gaseous Cu(CO) (name: carbonylcopper) was studied in B2GP-PLYP-D3(BJ)//ωB97X-D3(BJ) (remark: not checked against measurements), where its vertical ionization energy equals 6.82 eV, its adiabatic ionization energy equals 6.56 eV and its vertical electron affinity equals 0.61 eV.
Within optB88-vdW//rev-vdW-DF2, Ta(HF)(NH)F2* on the N-terminated ε-TaN(10-11) surface (remark: the same calculation in rev-vdW-DF2 missed its lab check; some starts fell apart, so it may be short-lived) is found to have a formation energy (against Ta(s), HF(g), NH3(g) and H2(g)) of -6.16 eV.